Calculated properties

## PbMgPAs (I2$_1$2$_1$2$_1$)
r²SCAN results
volume: 28 Å³/atom

## NbMoSe3Te (P3m1)
optB88-vdW results
volume: 23 Å³/atom

## SbTe5 (P2/m), +1% biaxial strain in the (001) plane
HSEsol results
volume: 32 Å³/atom

## Ra2MgSeO6 (Fm-3m)
HSE results
volume: 13 Å³/atom